Calculated properties

Cu4Zn8Sn in C2/m, V_{Zn}⁰ (14-fold site), 26-atom cell
functional: BEEF-vdW
density of states within about 0.4 eV of the Fermi level: 0.294 states/eV per atom

Pd6SnTe2 in P-62m
functional: DFT-PBEsol
density of states within about 0.4 eV of the Fermi level: 0.448 states/eV per atom

Y3VPd12 in P4/mmm, Vac_{Y}⁰ (site 1 of 2), 32-atom cell
functional: DFT-r2SCAN
density of states within about 0.4 eV of the Fermi level: 0.697 states/eV per atom

MgScSe2 in R3m
functional: BEEF-vdW
density of states within about 0.4 eV of the Fermi level: 0.532 states/eV per atom

La3Pd2Ag in R-3c
functional: DFT-r2SCAN
density of states within about 0.4 eV of the Fermi level: 0.873 states/eV per atom

LaCuO3 in R-3c, S substituting for O, 1 in 24
functional: r²SCAN+D3(BJ)-ATM
density of states within about 0.4 eV of the Fermi level: 0.245 states/eV per atom

RuCoNi2Si8 in Fmmm, Cu_{Ni}, 1 in 4
functional: HISS
density of states within about 0.4 eV of the Fermi level: 0.178 states/eV per atom

Ta5V2C7 in R-3m, W_{Ta} (site 3 of 3), 20% W
functional: DFT-PBEsol
density of states within about 0.4 eV of the Fermi level: 0.418 states/eV per atom

Ge6Si3C in Cm, Bi_{Ge} (site 3 of 6), 1 in 18
functional: WC
density of states within about 0.4 eV of the Fermi level: 0.188 states/eV per atom

CaYCu2Ge2 in P-3m1
functional: DFT-r2SCAN
density of states within about 0.4 eV of the Fermi level: 0.468 states/eV per atom

SrFeGa4 in Pmma, Al_{Ga} (4-fold site), 1 in 16
functional: DFT-PBEsol
density of states within about 0.4 eV of the Fermi level: 0.635 states/eV per atom
spin polarisation near the Fermi level: -19.90 %
largest spin moment on one atom: 0.552 μB

MgScCu4 in F-43m, Ag_{Mg}, 25% Ag
functional: DFT-PBEsol
density of states within about 0.4 eV of the Fermi level: 0.517 states/eV per atom

InAl2P2Sb in P3m1, Si substituting for P (next to 3 Al and 1 In), 12.5% Si
functional: DFT-PBEsol
density of states within about 0.4 eV of the Fermi level: 0.098 states/eV per atom

Au12Ag3Zn in P4/mmm, V_{Ag}⁰ (site 1 of 2), 32-atom cell
functional: BEEF-vdW
density of states within about 0.4 eV of the Fermi level: 0.286 states/eV per atom

Ti2CSb in R-3m
functional: DFT-HSE06
density of states within about 0.4 eV of the Fermi level: 0.647 states/eV per atom

Ta2W3C5 in Amm2, V_{C}⁰ (site 3 of 3), 30-atom cell
functional: DFT (LDA)
density of states within about 0.4 eV of the Fermi level: 0.440 states/eV per atom